Calculated properties

Formula; Space group; System; Functional; Surface formation energy [J/m2]
Pt5In3; R3m; (10-14) surface; r²SCAN; 1.26
Zn20Al19Sb3As20S18; Cm, monoclinic; (11-1)-oriented surface; r²SCAN; 0.69